DFT results

PBE run on SrMnSi2 [I4/mmm, #139], under 4 GPa pressure finished: spin polarization near the Fermi level = -29.96 %, maximum site-projected spin moment = 2.111 Bohr magnetons
LDA run on Fe3Ir4Ni2Si3 [P-3m1] finished: spin polarization near the Fermi level = -44.68 %, maximum site-projected spin moment = 2.721 Bohr magnetons
LDA run on Co2SiO4 [Fd-3m], +3% biaxial strain in the (001) plane, other dimensions held finished: spin polarization near the Fermi level = -99.86 %, maximum site-projected spin moment = 2.607 Bohr magnetons [measured: unstrained Co2SiO4 (Pnma): ordered moment = 3.9 μB (for Co, 4.2 K, Co1 (4a) site, neutron diffraction)]
PBEsol run on LaBiRu2O6 [R32, #155], under 7.5 GPa pressure finished: spin polarization near the Fermi level = -59.90 %, maximum site-projected spin moment = 0.561 Bohr magnetons